With r2SCAN, we obtain for Ga4 Ir3 (R-3m) an orbital-resolved DOS at E_F for Ir 5d (eV⁻¹ per Ir atom) of 0.59, an orbital-resolved DOS at E_F for Ga 4s (eV⁻¹ per Ga atom) of 0.035 and an orbital-resolved DOS at E_F for Ga 4p (eV⁻¹ per Ga atom) of 0.23.
Calculations on Ir1 Pt2 Rh2 (Immm) with r2SCAN yield a rigidity modulus of 141 GPa, a Young's modulus of 364 GPa, a Poisson's ratio (μ) of 0.30, a ρ_calc of 18.1 g/cm^3, a K of 297 GPa and a universal elastic anisotropy index of 0.26.